DFT results

Compound	Case	Method	Remark	Length of the breaking Al-C bond in the transition state [Å]	Rigid-slab imaginary frequency at the first-order saddle point, given as a positive number [cm^-1]	Q_ads^TS (Bader, net) [e]	Zero-point energy contribution to the forward activation barrier [eV]
dissociation of adsorbed Al(CH₃)₂Cl into adsorbed Al(CH₃)Cl and CH₃ on the Al/Sc-terminated Al₃Sc(111) surface bearing 7.7 Br atoms per nm²	1.16 nm² cell	rev-vdW-DF2	-	2.41	92	-0.36	0.02
AlH(CH₃)₂* → AlH(CH₃)* + CH₃* on Al/Ru-terminated RuAl(110)	-	rev-vdW-DF2	it probably has a faster way to split; the saddle is mainly another motion than the bond's breaking	2.26	145	0.44	-0.02